Calculated properties

Calculations on the reaction HfI4 → HfI3* + I* at a full inhibitor layer of ethanol (bound by EtOH → C2H5O* + ½ H2; 5.7 per nm²), less one molecule per cell, on clean (0001) facet of Ru (1.57 nm² supercell) with optB88-vdW//r2SCAN+rVV10 (remark: not checked against measurements; the inhibitors move aside, over an unknown barrier; the top may be a constrained point on the way into the layer) yield an apparent activation energy relative to the separated reactants of -0.65 eV and a shift of the transition-state energy by the inhibitor, inhibited less uninhibited surface, each at its best site of 3.99 eV.